| compound | system | functional | remark | isotropic Fe-57 hyperfine coupling of the atom with the most spin (charge state 0) [MHz] |
|---|---|---|---|---|
| Fe on Ga's site with added H near the interface of amorphous HfO2 on amorphous InGaZnO4 | 2.9 Å into the amorphous InGaZnO4 from interface 1 | HSE06 | one site in one model; this method missed its lab check | -30.1 |